| Formula | Symmetry | Case | Functional | Remark | Result | experiment |
|---|---|---|---|---|---|---|
| Al4PAs2Sb | I-42m | (100) surface, 5.7 Å film | PBEsol | - | valence band maximum below the vacuum level 5.39 eV | - |
| CrW₈ | I4/mmm | point defect Cr_W× (14-fold site), 27-atom cell, W-rich | PET-MAD-S 1.6 (machine-learned potential) | - | E_form 0.09 eV | - |
| V4W5 | I4/mmm | neutral V-on-W antisite (14-fold site), 27-atom cell | HSE06 | - | N(E) within ~0.4 eV of EF 0.749 states/eV per atom | - |
| RuLaGe₃ | I4mm | - | HSE06 | - | computed E_gap 0.00 eV | - |
| HfScN₂ | R3̄m | - | HSE12s | - | computed E_gap 0.00 eV | - |
| Ga₂NiPd₃La₂ | P3m1 | point defect Ga_Pd× (site 1 of 3), 32-atom cell, from the pure elements | HSE06 | doubtful: it includes the strain energy of another functional's geometry | E_form 1.00 eV | - |
| ZnCu₂PdY₄ | R3̄m | - | r2SCAN | - | N(E) within ~0.2 eV of EF 0.553 states/eV per atom | - |
| Sn₃SeTe₂ | P3̄m1 | point defect Cl_Se, 1 in 4 | HSE06 | doubtful: it includes the strain energy of another functional's geometry | substitution energy 0.32 eV | - |
| Al₂Sr₃O₆ (1 0 1) | I4/mmm | 11.0 Å film | PBEsol+D3(BJ) | - | computed direct band gap 2.941 eV | bulk Al2Sr3O6 (Pa-3): band gap 6.3 eV |
| RuV₃ (0 0 1) | Cmcm | 4.2 Å film | r²SCAN+SOC | - | surface formation energy 2.98 J/m² | - |
| Sn₃TiS₆Se₂ | P3̄m1 | - | r2SCAN | - | computed largest eigenvalue gap in the neighborhood of the Fermi level 0.631 eV; computed electronic gap between occupied and empty levels 0.631 eV | - |
| Ga₄In₃AsSb₆ | P1 | point defect V_In× (site 3 of 3), 28-atom cell, from the pure elements | LDA | doubtful: it includes the strain energy of another functional's geometry | E_form 2.37 eV | - |
| WC-type NbN | - | point defect Sb_Nb, 1 in 18 | r²SCAN+SOC | - | N(E) within ~0.4 eV of EF 0.082 states/eV per atom | - |
| Pt₃HfMg₂ (101̄0) | P3̄m1 | 11.8 Å film | r²SCAN+D3(BJ)-ATM | - | surface formation energy 1.86 J/m² | - |
| CsCl-type RuSi | Pm-3m | Ag substituting for Ru, 1 in 16 | r2SCAN | - | substitution energy 4.22 eV | - |
| BeLa3CrS7 | P63 | - | DD-r²SCANH | not the ground state | computed largest eigenvalue gap in the neighborhood of the Fermi level 2.096 eV; computed electronic gap between occupied and empty levels 2.096 eV; maximum site-projected spin moment 3.055 Bohr magnetons | - |
| Ga₂Au₂Y (1 0 0) | P4/nmm | 10.6 Å film | r²SCAN+SOC | - | vacuum work function 4.48 eV | - |
| La6C2N | C2/m | (010) surface, 7.3 Å film | HSE06 | - | computed E_gap 0.00 eV | - |
| PbInZn₄Hf₆ | I4/mmm | - | PBEsol | - | N(E) within ~0.4 eV of EF 0.730 states/eV per atom; modulus of rigidity (Hill average) 48.36 GPa; polycrystalline Young's modulus (Hill) 126.7 GPa; maximum zone-centre phonon frequency ω_max of the modelled cell 189.1 cm-1; excess enthalpy over a mechanical mixture of P4/mmm Hf₃Zn₂In and P4/mmm Hf₃Zn₂Pb 0.146 meV atom⁻¹; Voigt-Reuss-Hill Poisson ratio ν_VRH 0.309 | - |
| NiPd₂CoFe₄ | P4mm | - | PBEsol | without LO-TO splitting | highest optical phonon frequency at Γ 273 cm-1 | - |
| Zr4AuGe | P4/mcc | (101) surface, 6.3 Å film | r2SCAN | - | mean nearest-neighbor separation 2.784 angstrom; height difference between the highest and lowest nuclei in the film 4.743 angstrom; minimum interatomic distance 2.697 angstrom | - |
| Ba3Ru2NiO9 | P-3m1 | Ir substituting for Ru, 1 in 4 | PBEsol | not the ground state; doubtful | a 5.624 angstrom; c-axis lattice parameter 6.900 angstrom; average bond length at the dopant site (6 nearest neighbors) 1.964 angstrom; atomic volume change ΔΩ/Ω0 0.255 % | - |
| Zr₆SiSb₂ (101̄0) | P6̄2m | 19.5 Å film | PBEsol | - | vacuum work function 3.81 eV | - |
| Rh₃Si (1 0 1) | I4/mcm | 8.6 Å film | r2SCAN | - | mean nearest-neighbor separation 2.393 angstrom; height difference between the highest and lowest nuclei in the film 6.877 angstrom; minimum interatomic distance 2.345 angstrom | - |
| Na₂CsF₃ (0 1 0) | Immm | 6.9 Å film | r2SCAN | - | valence band maximum below the vacuum level 6.19 eV | - |
| Cu₂Ni₃Co | - | film with its surfaces parallel to the (0001) planes, about 12 Å thick | PBEsol | - | a 4.934 angstrom; mean nearest-neighbor separation 2.446 angstrom; thickness between the outermost atoms 10.18 angstrom | - |
| GaCo₄ | I4/m | - | PBEsol | - | N(E) within ~0.4 eV of EF 1.252 states/eV per atom; spin polarization near the Fermi level -56.20 %; maximum site-projected spin moment 1.322 Bohr magnetons | - |
| NiRu₄Si₅ | C2/m | - | HSE06 | doubtful: it includes the strain energy of another functional's geometry | formation energy per atom -0.64 eV per atom | - |
| AgZnPS4 | I-4 | (100) surface, 11.3 Å film | PET-OMat-S+D3(BJ) (machine-learned potential) | - | surface formation energy 0.45 J/m² | - |
| CoAgRb₂Cl₆ | P3̄m1 | - | WC | - | formation energy per atom -1.31 eV per atom | - |
| Al3B2P4As | Cm | Ge substituting for Al (next to 1 As and 3 P), 1 in 21 | r2SCAN | - | a 12.20 angstrom; unit-cell parameter b 3.591 angstrom; c-axis lattice parameter 8.901 angstrom; average bond length at the dopant site (4 nearest neighbors) 2.358 angstrom; atomic volume change ΔΩ/Ω0 -0.242 % | - |
| ordered Zr₀.₅Ti₀.₅GeO₄ | Cmm2 | point defect Sb_Ge (site 1 of 2), 1 in 4 | PBEsol | - | M_tot per cell 0.942 Bohr magnetons; maximum site-projected spin moment 0.297 Bohr magnetons | - |